DFT results

At the DFT-LDA level, a sheet of PtS4Sn shows an electron affinity of 5.2 eV.